First-principles data

Crystal & Space group & System & Method & Remark & ω_max(Γ) [cm⁻¹] \\
\hline
tetragonal Cu2LaZn2 & I4/mmm & (110)-plane biaxial strain: +1% & r2SCAN & without LO-TO splitting & 181 \\
orthorhombic Ga3N5Sc2 & Imm2 & using the Sc2Al3N5 cell parameters & r2SCAN & without LO-TO splitting & 736 \\